A sheet of hexagonal ZrS2 in P63mc, hexagonal (2 layers) was studied in PBE+D3(BJ), where its cleaving energy equals 0.4 J/m². Within PBE+D3(BJ), a sheet of orthorhombic ordered WS0.5Se1.5 in Pmc21, orthorhombic (1 layer) is found to have a cleaving energy of 0.6 J/m². Within PBE+D3(BJ), a sheet of 1T-HfS2 in P-3m1 (4 layers) is found to have a cleaving energy of 0.4 J/m². A sheet of monoclinic PdTa2S3Se3 in Cm, monoclinic (2 layers) was studied in PBE+D3(BJ), where its cleaving energy equals 0.6 J/m². Within rev-vdW-DF2, a sheet of orthorhombic GeS in Pnma, orthorhombic (1 layer) is found to have a cleaving energy of 0.5 J/m². A sheet of PdNb2S3Se3 in Cm (2 layers) was studied in r2SCAN+D3(BJ), where its cleaving energy equals 0.5 J/m². A sheet of monoclinic ordered Zr0.5Ti0.5Se2 in P2/m, monoclinic (3 layers) was studied in DFT (LDA), where its cleaving energy equals 0.3 J/m². A sheet of rhombohedral BiSbSeTe2 in R3m, rhombohedral (2 layers) was studied in PBEsol+D3(BJ), where its cleaving energy equals 0.8 J/m².